Ti substituting for W at the (103)[010] symmetric tilt grain boundary in C11b WSi2, one solute atom per 1.00 nm² / PBEsol (remark: not checked against measurements) / solute-induced change in the work of separation per solute atom in the Rice-Wang model, lowest-energy site on either fracture surface (negative = embrittling) -0.67 eV
Co(CH3CH(CH3)NC(CH2)NCH(CH3)CH3) adsorbed on Co/Si-terminated CoSi2(110) / rev-vdW-DF2 / net atoms-in-molecules (AIM) charge of the adsorbate -1.60 e / ΔΦ upon adsorption (1 adsorbate per 1.62 nm²) -0.84 eV / largest harmonic frequency of the adsorbed species 3134 cm⁻¹
cubic Y₂O₃, (Hf_Y–v_Y) defect complex, charge -1, spin 1/2, on the Y site with 6 O at a mean 2.28 Å and the Y site with 6 O at a mean 2.28 Å, about C1 symmetry, nucleus: O with 3 Y at 2.28 to 2.40 Å, with the most spin / DD-PBE0 on HSE06 geometries (remark: this charge is never the stable one) / ¹⁷O hyperfine coupling (Axx + Ayy + Azz)/3 -41.7 MHz / anisotropic ¹⁷O hyperfine coupling constant b (A∥ = a + 2b) -128 MHz / ¹⁷O CQ -16.2 MHz / spin-up minus spin-down electron count in the atom's Voronoi cell 0.898 electrons
SiH₂I adsorbed on Ni-terminated δ-Ni₂Si(100) (axes b < a < c) precovered with 13.4 Si per nm², surface cell area 1.05 nm² / rev-vdW-DF2 (remark: the surface itself rearranges) / net atoms-in-molecules (AIM) charge of the adsorbate -0.05 e / adsorption-induced work function shift Δφ -0.18 eV / largest harmonic frequency of the adsorbed species 2154 cm⁻¹
Co on the Si sublattice at the (101) twin in C54 TiSi₂, 1.24 at./nm² of solute, a < b < c / r²SCAN (remark: not checked against measurements) / ΔE_seg, most stable site, referenced to the like site in bulk TiSi₂ (negative for binding) -1.03 eV
magnesium oxide (MgO), point defect Mn_Mg, charge +1, spin 2, about D4h symmetry, nucleus: Mg with 6 O at 2.07 to 2.12 Å, 2.99 Å from the atom with the most spin, mean of 4 alike / r2SCAN on HSE06 geometries / ²⁵Mg quadrupolar coupling constant CQ 1.12 MHz / spin-up minus spin-down electron count in the atom's Voronoi cell 0.002 electrons
thermal ALD of Co on Co(0001) from CoH(PF3)4, then CH3CH(CH3)OH, doses: 10 Pa for 2 s then 100 Pa for 10 s, with 5 s purges / a mean-field microkinetic model on optB88-vdW//rev-vdW-DF2 (worse than guessing on published processes) (remark: this model missed its lab check; saturation is unsure, as dense layers rebuild the surface; unlimited, CVD-like growth from an endless supply of gas, with solid C favoured; the precursor alone deposits more if its residues can form a compound; not yet steady) / net growth per cycle of cobalt at a deposition temperature of 300 °C 1.1 atoms/nm² / net growth per cycle of cobalt at a deposition temperature of 400 °C 0.18 atoms/nm²
the reactant complex of the gas-phase ligand exchange AlHF2 + AlH3 → AlH2F + AlH2F, singlet / PW6B95-D3(BJ)//ωB97X-D3(BJ) (remark: not checked against measurements) / H(298 K) − ΣH(free reactants, 298 K) -125.6 kJ mol⁻¹
Σ59 (553)[1-10] symmetric tilt grain boundary in rock-salt TiN / PBEsol + Landauer transport (remark: the same calculation in r2SCAN missed its lab check on pure metals' clean boundaries) / ASR (area-specific resistance) 1.14 fΩ m² / average probability of electron reflection 59.7 % / areal Landauer conductance 0.5254 ×10¹⁵ S/m²
α-cristobalite SiO2(101) with 4.9 single silanols per nm², C atom (in C5H14OSbSiTe; bonded to 3 H and C) of the adsorbed product of the step O-Sb(OEt)2* + Te(SiMe3)2 → O-Sb(OEt)(Te(SiMe3))* + SiMe3(OEt) (earlier: Sb(OEt)3 binds at O-H and loses OEt as EtOH), coverage 0.61 per nm² / HSE06 ΔSCF on r2SCAN+rVV10 geometries (remark: not checked against measurements; the product may have lower forms; less sure, as electrons probably drifted into a level that the hole pulls down) / core-level C 1s binding-energy shift (relative to C bonded to 3 H and C in gaseous Sb(OEt)3) -0.17 eV
alpha-Al2O3 [R-3c], C on O's site next to Zn on Al's site, charge 0, spin 1/2, about C1 symmetry, nucleus: Al with 5 O at 1.85 to 1.99 Å and 1 C at 2.04 Å, 2.04 Å from the atom with the most spin / HSE06 (remark: this charge is never the stable one) / ²⁷Al CQ -5.35 MHz / EFG asymmetry parameter η 0.53 / spin-up minus spin-down electron count in the atom's Voronoi cell 0.032 electrons / PAW-sphere s spin population of the atom 0.006 electrons / atomic p spin population ρp (PAW sphere) 0.012 electrons / atomic d spin population ρd (PAW sphere) 0.007 electrons
aluminum arsenide (AlAs), (Be_Al–v_As) defect complex, charge 0, atom: Al with 3 As at 2.46 to 2.50 Å, 2.2 Å from the defect / r2SCAN ΔSCF (remark: such values missed their lab check, which had only other elements; one k-point can split like atoms by about 0.3 eV) / Al 2p core-electron binding energy shift (ΔCEBE) relative to the pristine lattice 0.12 eV / Al 2p BE shift due to initial-state effects, relative to the perfect lattice 0.48 eV / final-state contribution to the Al 2p core-level shift relative to the perfect crystal -0.36 eV
bare W(110) surface, band of the bend of CH bonded to two C and two W (mixed with the C-C stretch of CH bonded to two C and W; one mode per cell) at the reacting site after the step aniline → NHPh* + H* (aniline dissociates at a bond to H), cell area 1.1 nm² / r2SCAN+rVV10 (remark: the product may have lower forms) / fraction of the band's vibrational character from the assigned motion 37 %
fluorinated bixbyite In2O3(111), with 3.4 F per nm², ligand transfer F* + AlCl(CH3)2 → Cl* + AlF(CH3)2, which hands Cl to a top In atom (originally bonded to 3 O and 3 F), 1.78 nm² cell / rev-vdW-DF2//r2SCAN+rVV10 (remark: r2SCAN+rVV10 missed its lab check on barriers; a higher saddle may lie on the way; a lower path may exist; the reagent may bind far more strongly at the surface's O; the saddle may be that of another motion) / energy barrier from the adsorbed state 1.24 eV
a 4-atom Re cluster on bare cubic TaN(100), distorted, unreacted with the surface / PBEsol (remark: the same calculation in r2SCAN+rVV10 missed its lab check; rests on an intact structure that is metastable against reacting with the surface; a soft, vacancy-free slab, unlike the real crystal) / relative energy of the upright or heaped isomer with respect to the flat-lying isomer 0.93 eV
Sb_Ru substitutional defect in amorphous Ru₃₇Ta₃₇N₂₆, mean value over the sites sampled / RPBE on r2SCAN geometries (remark: not checked against measurements; a learned potential made the glass; only 1 site gave a value; sites were chosen for an easy hop of the host's atom) / vacancy binding energy, Eb, with a neighbouring Ru vacancy (positive if attractive) -0.04 eV